Calculated properties

- monoclinic HfO2 [P21/c], Mg on Hf's site next to N on O's site, charge 0, spin 1/2, on the O site with 3 Hf at a mean 2.08 Å, about C1 symmetry, nucleus: Hf with 6 O at 2.04 to 2.27 Å and 1 N at 2.24 Å, 2.24 Å from the atom with the most spin: PBEsol on HSE06 geometries spin density integrated over the atom's Voronoi cell 0.001 electrons
- β-trisilicon tetranitride, C–Hf complex (C_{Si}–Hf_{Si}), charge -3, spin 1/2, about C1 symmetry, nucleus: Si with 4 N at 1.77 to 1.91 Å and 1 C at 1.93 Å, 1.93 Å from the atom with the most spin: DFT-HSE06 spin density integrated over the atom's Voronoi cell 0.012 electrons, spin-up minus spin-down s occupation in the atom's PAW sphere -0.002 electrons, integrated p spin density inside the atomic PAW sphere -0.004 electrons, integrated d spin density inside the atomic PAW sphere 0.006 electrons
- zinc-blende indium monophosphide [F-43m], Na-for-In substitution (Na_{In}), charge -1, spin 1/2, about C3v symmetry, nucleus: In with 4 P at 2.55 to 2.56 Å, 6.18 Å from the atom with the most spin, mean of 3 alike: PBEsol on HSE06 geometries spin density integrated over the atom's Voronoi cell 0.006 electrons
- zircon (ZrSiO4), vacancy–H complex (V_{O}–H_{i}), charge -2, spin 1/2, about C1 symmetry, nucleus: Zr with 1 H at 2.02 Å and 7 O at 2.11 to 2.33 Å, 3.15 Å from the atom with the most spin: r2SCAN on HSE06 geometries spin density integrated over the atom's Voronoi cell 0.200 electrons
- zinc-blende GaP [F-43m], vacancy of Ga next to interstitial H, charge 0, spin 1, about C3v symmetry, nucleus: Ga with 4 P at 2.36 to 2.38 Å, 2.36 Å from the atom with the most spin, mean of 6 alike: PBEsol on HSE06 geometries spin density integrated over the atom's Voronoi cell 0.019 electrons
- cubic gallium monoarsenide, Te–vacancy complex (Te_{As}–V_{Ga}), charge 0, spin 1, about C3v symmetry, nucleus: Ga with 4 As at 2.45 to 2.46 Å, 4.85 Å from the atom with the most spin, mean of 3 alike: DFT-HSE06 (remark: the ground state is unsure; probably depends on the cell's size) spin density integrated over the atom's Voronoi cell -0.001 electrons, spin-up minus spin-down s occupation in the atom's PAW sphere -0.001 electrons, integrated p spin density inside the atomic PAW sphere -0.002 electrons, integrated d spin density inside the atomic PAW sphere 0.002 electrons
- diamond cubic elemental silicon, Sn–Cu complex (Sn_{Si}–Cu_{i}), charge 0, spin 1/2, about C2v symmetry, nucleus: Si with 4 Si at 2.35 to 2.36 Å, 4.8 Å from the atom with the most spin, mean of 2 alike: PBEsol on HSE06 geometries (remark: probably depends on the cell's size) spin density integrated over the atom's Voronoi cell 0.028 electrons
- cubic yttrium(III) oxide [Ia-3], Bi-for-Y substitution (Bi_{Y}), charge +1, spin 1/2, on the Y site with 6 O at a mean 2.28 Å, about S6 symmetry, nucleus: Y with 6 O at 2.28 to 2.30 Å, 5.31 Å from the atom with the most spin, mean of 6 alike: DFT-HSE06 (remark: this charge is never the stable one) spin density integrated over the atom's Voronoi cell 0.000 electrons
- diamond (carbon), Si–vacancy complex (Si_{C}–V_{C}), charge 0, spin 1, about D3d symmetry, nucleus: Si with 6 C at 1.98 to 1.99 Å, part of the defect, 1.98 Å from the atom with the most spin: PBEsol on HSE06 geometries spin density integrated over the atom's Voronoi cell 0.065 electrons
- 4H-carborundum, As–Cl complex (As_{Si}–Cl_{C}), 4H polytype, charge +1, spin 1/2, on the hexagonal site of C and the hexagonal site of Si, about Cs symmetry, nucleus: Si with 3 C at 1.83 Å and 1 Cl at 2.45 Å, with the most spin: DFT-HSE06 spin density integrated over the atom's Voronoi cell 0.302 electrons, spin-up minus spin-down s occupation in the atom's PAW sphere 0.013 electrons, integrated p spin density inside the atomic PAW sphere 0.127 electrons, integrated d spin density inside the atomic PAW sphere 0.013 electrons
- rutile SnO2 [P42/mnm], Cr on Sn's site, charge +2, spin 1, about C2v symmetry, nucleus: Sn with 6 O at 2.02 to 2.21 Å, 4.08 Å from the atom with the most spin, mean of 2 alike: PBEsol on HSE06 geometries spin density integrated over the atom's Voronoi cell -0.006 electrons
- m-zirconium oxide, Sc–Y complex (Sc_{Zr}–Y_{Zr}), charge -1, spin 1/2, about C1 symmetry, nucleus: Sc with 7 O at 2.08 to 2.28 Å, part of the defect, 2.15 Å from the atom with the most spin: DD-PBE0 on HSE06 geometries (remark: this charge is never the stable one) spin density integrated over the atom's Voronoi cell -0.011 electrons
- diamond-cubic Ge [Fd-3m], N on Ge's site next to a vacancy of Ge, at the measured lattice, charge -2, spin 1/2, about Cs symmetry, nucleus: Ge with 3 Ge at 2.48 to 2.53 Å, with the most spin, mean of 2 alike: DD-PBE0 on HSE06 geometries (remark: probably depends on the cell's size; sensitive to the k-mesh) spin density integrated over the atom's Voronoi cell 0.141 electrons
- bixbyite indium sesquioxide [Ia-3], N–Zn complex (N_{O}–Zn_{In}), charge -1, spin 1/2, on the In site with 6 O at a mean 2.19 Å, about C1 symmetry, nucleus: Zn with 5 O at 2.01 to 2.22 Å, part of the defect, 2.63 Å from the atom with the most spin: PBEsol on HSE06 geometries spin density integrated over the atom's Voronoi cell 0.023 electrons
- zinc-blende Si0.5Ge0.5, Ga–Ga complex (Ga_{Si}–Ga_{Si}), an ordered alloy, charge -1, spin 1/2, about C2v symmetry, nucleus: Ge with 3 Si at 2.39 to 2.40 Å and 1 Ga at 2.45 Å, 3.92 Å from the atom with the most spin, mean of 2 alike: PBEsol on HSE06 geometries (remark: the cell is far too small for this state) spin density integrated over the atom's Voronoi cell 0.039 electrons
- alpha-quartz silicon(IV) oxide, Tc-for-Si substitution (Tc_{Si}), charge +1, spin 1, about C2 symmetry, nucleus: Si with 4 O at 1.59 to 1.67 Å, 3.21 Å from the atom with the most spin, mean of 2 alike: DFT-HSE06 spin density integrated over the atom's Voronoi cell 0.007 electrons, spin-up minus spin-down s occupation in the atom's PAW sphere 0.002 electrons, integrated p spin density inside the atomic PAW sphere 0.003 electrons, integrated d spin density inside the atomic PAW sphere 0.003 electrons
- ordered Hf0.5Zr0.5O2 [Pc], Al–W complex (Al_{Zr}–W_{Hf}), polar orthorhombic phase, Hf and Zr in alternate (001) planes, charge -2, spin 3/2, about C1 symmetry, nucleus: Zr with 7 O at 2.05 to 2.24 Å, 3.42 Å from the atom with the most spin: DD-PBE0 on HSE06 geometries spin density integrated over the atom's Voronoi cell 0.009 electrons
- sapphire (aluminium oxide), Ge–Ge complex (Ge_{Al}–Ge_{Al}), charge +1, spin 1/2, about C3 symmetry, nucleus: Al with 6 O at 1.83 to 2.00 Å, 3.4 Å from the atom with the most spin, mean of 3 alike: r2SCAN on HSE06 geometries (remark: this charge is never the stable one) spin density integrated over the atom's Voronoi cell 0.002 electrons
- indium gallium zinc oxide (InGaZnO4) [P2/m], Mg–W complex (Mg_{Zn}–W_{In}), Ga and Zn ordered in rows, charge +2, spin 1/2, on the In site with 6 O at a mean 2.19 Å, about C1 symmetry, nucleus: W with 6 O at 1.92 to 2.04 Å, part of the defect and with the most spin: DFT-HSE06 (remark: sensitive to the k-mesh) spin density integrated over the atom's Voronoi cell 0.763 electrons, spin-up minus spin-down s occupation in the atom's PAW sphere 0.065 electrons, integrated p spin density inside the atomic PAW sphere 0.002 electrons, integrated d spin density inside the atomic PAW sphere 0.735 electrons, atomic f spin population ρf (PAW sphere) 0.001 electrons
- hexagonal La2O3 [P-3m1], Si on La's site next to interstitial O, charge 0, spin 1/2, about C1 symmetry, nucleus: La with 7 O at 2.37 to 2.72 Å, 2.49 Å from the atom with the most spin: r2SCAN on HSE06 geometries (remark: this charge is never the stable one) spin density integrated over the atom's Voronoi cell 0.019 electrons
- zincite (zinc monoxide), Ag–Na complex (Ag_{Zn}–Na_{Zn}), charge -1, spin 1/2, about Cs symmetry, nucleus: Ag with 4 O at 2.02 to 2.26 Å, part of the defect and with the most spin: DD-PBE0 on HSE06 geometries (remark: sensitive to the k-mesh) spin density integrated over the atom's Voronoi cell 0.427 electrons
- rutile (titanium(IV) oxide), Ni-for-Ti substitution (Ni_{Ti}), charge +2, spin 1, about Cs symmetry, nucleus: Ti with 6 O at 1.81 to 2.20 Å, 2.2 Å from the atom with the most spin: r2SCAN on HSE06 geometries (remark: a lower, rearranged state exists; the ground state is unsure) spin density integrated over the atom's Voronoi cell -0.032 electrons
- zircon-type hafnium(IV) silicate, Si–Si complex (Si_{Hf}–Si_{Hf}), charge +1, spin 1/2, about C1 symmetry, nucleus: Si with 4 O at 1.59 to 1.68 Å, part of the defect, 3.97 Å from the atom with the most spin: PBEsol on HSE06 geometries spin density integrated over the atom's Voronoi cell 0.000 electrons
- alpha-gallium mononitride, Mn–vacancy complex (Mn_{Ga}–V_{Ga}), charge -2, spin 3/2, about Cs symmetry, nucleus: Mn with 4 N at 1.72 to 1.99 Å, part of the defect and with the most spin: PBEsol on HSE06 geometries (remark: may be spin-contaminated) spin density integrated over the atom's Voronoi cell 2.748 electrons